* In (I4/mmm), body-centred tetragonal structure, in tension along [110], other stresses relaxed: DFT-r2SCAN (remark: in r2SCAN the structure is unstable, or nearly so, even before it's strained; past the peak, where the crystal may have given way) transverse strain (along [001], at 2.8% tensile strain) -2.8 %